Calculated properties

Ti4C2GeAl (P-6m2) was studied in WC (remark: doubtful: it includes the strain energy of another functional's geometry), where its ΔHf equals -0.85 eV per atom.

Within GGA-PBEsol, orthorhombic Ag4Au3PdSc4 (Imm2, no. 44) is found to have a ΔHf of -0.62 eV per atom.

Within HSE, monoclinic AsN3NbTa3 (Cm, no. 8) (remark: doubtful: it includes the strain energy of another functional's geometry) is found to have a ΔHf of -0.82 eV per atom.

tetragonal FeNiSe2 (P-4m2, no. 115) was studied in r²SCAN-L (remark: not the ground state; doubtful: it includes the strain energy of another functional's geometry), where its ΔHf equals -0.26 eV per atom.